Formula	Space group	Method	Result
hexagonal CoSc$_{2}$As$_{2}$	P6$_{3}$/mmc	r2SCAN meta-GGA	minimum cobalt–arsenic bond distance d$_{min}$ 2.34 Å; minimum scandium–arsenic bond distance d$_{min}$ 2.75 Å
Hf2TaNi9	P4/mmm	r2SCAN meta-GGA	d$_{NN}$(Ni–Ni) 2.56 Å; minimum tantalum–nickel bond distance d$_{min}$ 2.56 Å; minimum hafnium–nickel bond distance d$_{min}$ 2.60 Å
tetragonal Pd$_{9}$VNb$_{2}$	P4/mmm	r2SCAN meta-GGA	total magnetic moment per atom 0.00 μB per atom
orthorhombic AuSc$_{2}$N	Cmcm	r2SCAN meta-GGA	interband ε$_{2}$ at 3 eV 8.0; interband ε$_{2}$ at 5 eV 8.2
TiRh5Al4	P4/mmm	r2SCAN meta-GGA	N(E$_{F}$) 0.35 per eV per atom
orthorhombic PtNi$_{2}$Co	Pmm2	r2SCAN meta-GGA	interband ε$_{2}$ at 3 eV 13; interband ε$_{2}$ at 5 eV 5.4
LiPu4F10	P-1	r2SCAN meta-GGA	magnitude of the Pu spin magnetic moment with spin-orbit coupling 4.72 μB; spin contribution to the total magnetic moment with SOC 22.45 μB per formula unit
tetragonal Ag$_{2}$SrP$_{4}$O$_{12}$	P4/nbm	r2SCAN meta-GGA	rate of change of the band gap with pressure -10.0 meV/GPa; calculated band gap volume deformation potential 0.77 eV; calculated hydrostatic deformation potential of the lowest direct gap (dE/d ln V) 0.87 eV; hydrostatic bulk modulus 76.7 GPa
tetragonal GdCeO$_{2}$I$_{2}$	P4mm	r2SCAN+rVV10 shifted to the HSE06 gap	direct absorption onset at α = 1 μm⁻¹ 4.15 eV; calculated onset energy in excess of the band gap E$_{g}$ 0.55 eV; direct absorption onset at α = 10 μm⁻¹ 6.47 eV; α at 589 nm (direct transitions only) 0.00 per μm; ideal PCE at 0.5 μm absorber thickness (direct transitions only) 0.1 %
monoclinic Bi$_{4}$PaLaSr$_{2}$	P2/m	r2SCAN + spin-orbit coupling	valence-band spin splitting 0.00 meV; linear spin-splitting coefficient for holes 0.00 eV Å; conduction-band spin splitting Δ$_{c}$ 0.00 meV; conduction-band spin-splitting coefficient α 0.00 eV Å
rhombohedral RhFeCo$_{2}$Se$_{6}$	R3	r2SCAN meta-GGA	n(Co 3d) per atom summed over filled states 7.8; band center ε_3d − E$_{F}$ of occupied Co states -1.90 eV; n(Fe 3d) per atom summed over filled states 6.7; band center ε_3d − E$_{F}$ of occupied Fe states -2.31 eV; n(Rh 4d) per atom summed over filled states 8.0; band center ε_4d − E$_{F}$ of occupied Rh states -2.96 eV
tetragonal NpLi$_{2}$NaO$_{4}$	I-4m2	r2SCAN+U	average Bader charge of Na 0.85 e; average Bader charge of Li 0.91 e; average Bader charge of Np 2.60 e; average Bader charge of O -1.32 e
CaMg4Ga	Pmma	r2SCAN meta-GGA	unscreened Drude plasma energy 4.06 eV; lowest principal unscreened plasma frequency 3.26 eV; lowest-energy plasmon 11.04 eV; localized surface plasmon resonance quality factor −ε$_{1}$/ε$_{2}$ at 633 nm 0.75; total solar absorptance of an opaque surface 29 %; visible light transmittance of a 10 nm film 18 %
Si2(CN2)N2	Aea2	HSE06 hybrid DFT	calculated direct gap E$_{g}$^dir 5.82 eV; calculated band gap with SOC 5.76 eV
C16H16ClN3O4	P-1	r2SCAN+rVV10	conduction-band effective mass 49.00 m_e
tetragonal GaCoPt$_{2}$	I4/mmm	r2SCAN meta-GGA	CIELAB lightness 79; a* value -1; colour coordinate b* 1; chroma (C*$_{ab}$) 2
monoclinic C$_{12}$H$_{17}$NS$_{2}$	P2$_{1}$	r2SCAN+rVV10	formation energy per atom -0.07 eV atom⁻¹
monoclinic Pb$_{5}$BaS$_{6}$	C2/m	r2SCAN + spin-orbit coupling	valence-band spin splitting 0.00 meV; linear spin-splitting coefficient for holes 0.00 eV Å; conduction-band spin splitting Δ$_{c}$ 0.00 meV; conduction-band spin-splitting coefficient α 0.00 eV Å
tetragonal Ni$_{15}$CoGe$_{4}$	P4/mmm	r2SCAN meta-GGA	plasma energy 2.09 eV; v$_{F}$,rms 1.83 ×10⁵ m/s; product of electrical resistivity ρ and carrier mean free path λ 26.1 ×10⁻¹⁶ Ω m²; minimum unscreened plasma frequency 1.49 eV; maximum plasma energy ħω_p 2.34 eV; resistivity scaling figure of merit ρλ for the best axis 21.1 ×10⁻¹⁶ Ω m²
FeF3·9H2O	R3	r2SCAN+U+rVV10	in-plane (ab) hole effective mass 13 m_e; effective hole mass along the crystallographic c axis 7.9 m_e
orthorhombic AlBaNaS$_{3}$	Pnma	r2SCAN meta-GGA	energy spacing of the two uppermost valence bands 0.00 eV
tetragonal Zn$_{2}$Rh$_{4}$NiHf	P4/mmm	r2SCAN meta-GGA	total magnetic moment per atom 0.28 μB per atom
triclinic AuPdF$_{6}$	P-1	r2SCAN meta-GGA	ratio of bulk to shear moduli (K/G) 2.67; longitudinal elastic wave velocity (v$_{l}$) 2.88 km s⁻¹; transverse sound velocity 1.44 km s⁻¹; average speed of sound 1.62 km s⁻¹; Debye temperature θ$_{D}$ 201 K; minimum lattice thermal conductivity 0.56 W/(m K)
V6PdSn	Pm-3	r2SCAN meta-GGA	abs. cross section per particle volume (small sphere in water, 400–700 nm) 12 μm²/μm³; abs. cross section per particle volume (small sphere in water, 700–1350 nm) 3.4 μm²/μm³
monoclinic Cr$_{2}$Sc$_{2}$Si$_{2}$C	C2/m	r2SCAN meta-GGA	volume per atom 14.5 Å³/atom
orthorhombic SnIr$_{2}$La$_{4}$	Cmcm	r2SCAN meta-GGA	interband ε$_{2}$ averaged over 800–2500 nm 27
monoclinic SbP$_{2}$	C2/m	r2SCAN+rVV10	density of states at the Fermi level with spin-orbit coupling 0.35 per eV per atom
orthorhombic Au$_{2}$PtNb$_{2}$	Immm	r2SCAN meta-GGA	plasma energy 4.28 eV; v$_{F}$,rms 4.07 ×10⁵ m/s; product of electrical resistivity ρ and carrier mean free path λ 12.9 ×10⁻¹⁶ Ω m²; minimum unscreened plasma frequency 2.78 eV; maximum plasma energy ħω_p 5.73 eV; resistivity scaling figure of merit ρλ for the best axis 7.45 ×10⁻¹⁶ Ω m²
Ni2GaGe2	Pmmn	r2SCAN meta-GGA	average Bader volume per Ni atom 12.2 Å³; average Bader volume per Ga atom 13.1 Å³; average Bader volume per Ge atom 16.1 Å³
Bi3O4At	P4/mmm	r2SCAN meta-GGA	average Bader charge of Bi 1.87 e; average Bader charge of O -1.26 e; average Bader charge of At -0.58 e
orthorhombic Zn$_{8}$IrNi$_{2}$	Cmmm	r2SCAN meta-GGA	plasma energy 5.54 eV; v$_{F}$,rms 6.38 ×10⁵ m/s; product of electrical resistivity ρ and carrier mean free path λ 10.7 ×10⁻¹⁶ Ω m²; minimum unscreened plasma frequency 5.21 eV; maximum plasma energy ħω_p 6.11 eV; resistivity scaling figure of merit ρλ for the best axis 9.04 ×10⁻¹⁶ Ω m²
tetragonal AlGaTi	I4$_{1}$/amd	r2SCAN meta-GGA	Ti 3d contribution to N(E$_{F}$) in states per eV per Ti atom 0.70; Ga 4s contribution to N(E$_{F}$) in states per eV per Ga atom 0.031; Ga 4p contribution to N(E$_{F}$) in states per eV per Ga atom 0.10; Al 3p contribution to N(E$_{F}$) in states per eV per Al atom 0.10